## NaBa3Ru2O9 (P-3m1), strontium at the barium position (SrBa) (site 1 of 2), 1 out of 6
HSE06 results
substitutional energy: 0.1 eV

## ordered Zr0.25Ti0.75Pd3 (P4/mmm), neutral vacancy on the titanium sublattice (VTi) (site 1 of 2), 32-atom cell, chemical potentials of the pure elements
MACE-MPA-0 (machine-learned potential) results
formation enthalpy: 2.6 eV

## La3Cu (P4/mmm)
PBEsol results
C13: 23.32 GPa
C33: 40.02 GPa
C44: 28.23 GPa
ν_H: 0.234
polycrystalline P-wave velocity: 2.937 km/s
polycrystalline shear wave velocity: 1.732 km/s

## Sc3Hf (Pmmn)
WC results
electronic density of states near the Fermi level (within about 0.4 eV): 1.530 states/eV per atom